First-principles data

Compound, Symmetry, Method, Result
monoclinic Mg₆SSe₅, "Cm, No. 8", PET-OMAD-S (machine-learned potential), K0 48 GPa
rhombohedral rubidium oxide Rb₂O, "R3̄m, No. 166", PBE0, theoretical VBM–CBM gap 1.79 eV